DFT results

When HgMgSe2 in P3m1 (at 1 GPa) is calculated with PBE, the lowest optical phonon at the zone centre (negative if imaginary) is 32.29 cm⁻¹.
When Ti2GeO6 in C222 is calculated with MACE-MPA-0 (machine-learned potential), the lowest optical phonon at the zone centre (negative if imaginary) is -50.56 cm⁻¹.
When Ga4AlAs5 in Cm, no. 8 is calculated with PET-OMat-S+D3(BJ) (machine-learned potential), the lowest optical phonon at the zone centre (negative if imaginary) is 64.69 cm⁻¹.
When Cd2SSe in R3m (+0.5% biaxial strain in the (0001) plane) is calculated with SevenNet-0+D3(BJ) (machine-learned potential), the lowest optical phonon at the zone centre (negative if imaginary) is 37.04 cm⁻¹.
When wurtzite beryllium sulfide (at 5 GPa) is calculated with PBE, the lowest optical phonon at the zone centre (negative if imaginary) is 158.3 cm⁻¹ and the mean electronic relative permittivity is 5.343.
When Sc2YAlO6 in P-6m2, no. 187 is calculated with SevenNet-0 (machine-learned potential), the lowest optical phonon at the zone centre (negative if imaginary) is -157.3 cm⁻¹.
When SrSe2 in I4/mmm is calculated with PBE+D3(BJ), the lowest optical phonon at the zone centre (negative if imaginary) is 38.34 cm⁻¹.
We ran PET-MAD-S 1.6 (machine-learned potential) on Zn2HgSTe2 in P3m1, no. 156 and found that its lowest optical phonon at the zone centre (negative if imaginary) is 27.65 cm⁻¹.
We ran MACE-MPA-0 (machine-learned potential) on CdZnSeTe in R3m, no. 160 (+2.4% biaxial strain in the (10-10) plane) and found that its lowest optical phonon at the zone centre (negative if imaginary) is 37.44 cm⁻¹.
When PtAg5 in P-3m1 is calculated with MACE-MPA-0 (machine-learned potential), the lowest optical phonon at the zone centre (negative if imaginary) is 30.10 cm⁻¹.
We ran CHGNet 0.3.0+D3(BJ) (machine-learned potential) on MgAgAs-type ScAuSn and found that its lowest optical phonon at the zone centre (negative if imaginary) is 104.6 cm⁻¹.
We ran PBE on S in P3121 and found that its lowest optical phonon at the zone centre (negative if imaginary) is 57.33 cm⁻¹.
When alpha-arsenic (+2.4% uniaxial strain along [1-100]) is calculated with PBE+D4, the lowest optical phonon at the zone centre (negative if imaginary) is 144.4 cm⁻¹.
When Hf3Nb2O10 in I4/mmm, no. 139 is calculated with MACE-MPA-0 (machine-learned potential), the lowest optical phonon at the zone centre (negative if imaginary) is 48.27 cm⁻¹.
When MgPbN2 in P3m1, no. 156 (at 12 GPa) is calculated with PW91, the lowest optical phonon at the zone centre (negative if imaginary) is 82.36 cm⁻¹.
In the lab, CsH2PO4 (P21/m) shows a refractive index of 1.508 (at 589 nm, least principal value, optical microscopy). When CsH2PO4 in P21 is calculated with PBE, the lowest optical phonon at the zone centre (negative if imaginary) is 16.18 cm⁻¹, the mean electronic relative permittivity is 2.328 and the long-wavelength refractive index (mean over directions) is 1.526.